| formula | symmetry | functional | remark | energy of formation [eV/atom] | measured |
|---|---|---|---|---|---|
| VMoS4 | P-6m2, No. 187 | WC | doubtful: it includes the strain energy of another functional's geometry | -1.1 | - |
| Pd8SiGe3 | P-6m2 | SevenNet-l3i5 (machine-learned potential) | - | -0.5 | - |
| GeSi2C3 | P3m1 | PET-MAD-S 1.6 (machine-learned potential) | doubtful: it includes the strain energy of another functional's geometry | 0.6 | - |
| GaAgS2 | Amm2, No. 38 | DFT-LDA | doubtful: it includes the strain energy of another functional's geometry | -0.4 | GaAgS2 (I-42d): formation enthalpy -302.8 kJ/mol (298 K, EMF) |
| PbAgSi | P63/mmc, No. 194 | GGA-PBEsol | - | 0.4 | - |
| AlIn4P5 | Imm2, No. 44 | GGA-PBE | - | -0.3 | - |
| SnMnS3 | R3, No. 146 | MACE-MPA-0 (machine-learned potential) | - | -0.4 | - |
| Sn2MoS2Se4 | P-3m1, No. 164 | DFT-LDA | doubtful: it includes the strain energy of another functional's geometry | -0.4 | - |